Simulation summary

YZr (space group Cmcm) was studied in r2SCAN, where its plasma frequency equals 3.51 eV, its rms Fermi velocity equals 3.61 ×10⁵ m/s, its resistivity times mean free path equals 15.3 ×10⁻¹⁶ Ω m², its lowest plasma frequency equals 3.19 eV, its highest plasma frequency equals 3.67 eV and its resistivity times mean free path along best axis equals 12.2 ×10⁻¹⁶ Ω m².